Calculated properties

Q: What does a dielectric-dependent hybrid + spin-orbit coupling give for the interface of SrSnxTi1−xO3 (x = 0.5) with KTaO3 on a (001) GdScO3 substrate?
A: The hole barrier from the first layer into the second is -0.115 eV, the calculated first layer's gap is 5.21 eV and the calculated second layer's gap is 3.80 eV.

Task: estimate the a dielectric-dependent hybrid + spin-orbit coupling result for the interface of PbZrO3 with BaHfxSn1−xO3 (x = 0.75) on a (001) BaHf0.75Sn0.25O3 substrate.
Answer: hole barrier from the first layer into the second 1.07 eV, calculated first layer's gap 3.25 eV and calculated second layer's gap 5.99 eV

Q: What does HSE06 + spin-orbit coupling give for Hg0.125Zn0.8125Mg0.0625Te/GaSb on GaSb(110)?
A: The hole barrier from the first layer into the second is -0.653 eV, the calculated first layer's gap is 1.62 eV and the calculated second layer's gap is 0.593 eV.

Q: What does HSE06 + spin-orbit coupling give for the interface of AlAs with ZnS1−xSex (x = 0.9375) on a (110) GaAs substrate?
A: The hole barrier from the first layer into the second is 0.538 eV, the calculated first layer's gap is 1.97 eV and the calculated second layer's gap is 2.33 eV.

Q: What does a dielectric-dependent hybrid + spin-orbit coupling give for the interface of Ba0.5Pb0.5Zr0.25Hf0.75O3 with SrZrO3 on a (001) Ba0.5Pb0.5Zr0.25Hf0.75O3 substrate?
A: The hole barrier from the first layer into the second is 0.737 eV, the calculated first layer's gap is 4.45 eV and the calculated second layer's gap is 5.90 eV.

Q: What does HSE06 + spin-orbit coupling give for the interface of GaSb with Hg0.375Zn0.625Se0.625Te0.375 on a (110) GaSb substrate?
A: The hole barrier from the first layer into the second is 0.762 eV, the calculated first layer's gap is 0.593 eV and the calculated second layer's gap is 0.760 eV.

Task: estimate the a dielectric-dependent hybrid + spin-orbit coupling result for the interface of AgNbO3 with LaxBi1−xScO3 (x = 0.5) on a (001) PbHf0.75Ge0.25O3 substrate.
Answer: hole barrier from the first layer into the second 0.0133 eV, calculated first layer's gap 2.20 eV and calculated second layer's gap 3.84 eV

Q: What does HSE06 + spin-orbit coupling give for Mg0.3125Cd0.0625Zn0.625O/Mg0.375Cd0.0625Zn0.5625O on Mg0.1875Cd0.0625Zn0.75O(10−10) (remark: this method failed a lab check: barrier for holes)?
A: The hole barrier from the first layer into the second is 0.175 eV.